First-principles data

At the PBEsol ΔSCF on r²SCAN+rVV10 geometries level, a W atom (bonded to O and 4 Cl, and to O of the surface) of intact adsorbed WOCl4 on bare, unpassivated (0001) surface of the α polymorph of Al2O3 (surface coverage 0.73 nm⁻²) (remark: not checked against measurements; partly dissociated, with a bond stretched by over 18%; at best metastable, as a reacted form is lower; a bond of the surface opens; less sure, as electrons probably drifted into a level that the hole pulls down; less sure for a transition metal in a compound) shows a W 4f7/2 core-level binding energy shift ΔE_B referenced to W coordinated by O and 4 Cl in the free WOCl4 molecule of -1.67 eV.
At the HSE06 ΔSCF on r²SCAN+rVV10 geometries level, a W atom (in C10H24N3W; bonded to 3 N, and to 3 N and Al of the surface) of reacted W(NtBu)2(NMe2)2 (split into C10H24N3W (on Al and N) and C2H6N (on Al)) on bare AlN(10-10) (coverage 0.59 per nm²) (remark: not checked against measurements; other products may be lower; less sure, as electrons probably drifted into a level that the hole pulls down; less sure for a transition metal in a compound) shows a core-level W 4f7/2 binding-energy shift (relative to W bonded to 4 N in gaseous W(NtBu)2(NMe2)2) of 0.84 eV.
At the PBEsol ΔSCF on r²SCAN+rVV10 geometries level, a W atom (bonded to 6 F, and to O of the surface) of intact adsorbed WF6 on hydroxylated MgO(111) surface with 13.1 bridging OH groups per nm² (surface coverage 1.09 nm⁻²) (remark: not checked against measurements; at best metastable, as a reacted form is lower; a bond of the surface opens; less sure, as electrons probably drifted into a level that the hole pulls down; less sure for a transition metal in a compound) shows a tungsten 4f7/2 core-electron binding energy shift (ΔCEBE) from W bonded to 6 F in gaseous WF6 of -6.19 eV.
According to PBEsol ΔSCF on r²SCAN+rVV10 geometries, a W atom (in Cl4W; bonded to 4 Cl, and to 2 Si and 2 Ti of the surface) of reacted WCl5 (split into Cl4W (on Si and Ti) and Cl (on Ti)) on bare (001) surface of C54-TiSi2 (surface coverage 0.64 nm⁻²) (remark: not checked against measurements; the thin slab distorts; the surface is metastable, as it has a lower form; other products may be lower; about the mean of a spin-split line; less sure for a transition metal in a compound) has a XPS chemical shift of W 4f7/2 vs. W bonded to 6 F in WF6(g) (adsorbate-free surface work function added) of -9.72 eV.
According to RPBE ΔSCF on r²SCAN+rVV10 geometries, a W atom (in F5W; bonded to 5 F, and to Al of the surface) of the adsorbed product of the step WF6 → WF5* + F* on clean (111) surface of aluminum (surface coverage 0.91 nm⁻²) (remark: not checked against measurements; the product may have lower forms; less sure for a transition metal in a compound) has a XPS chemical shift of W 4f7/2 vs. W bonded to 6 F in WF6(g) (adsorbate-free surface work function added) of -8.47 eV.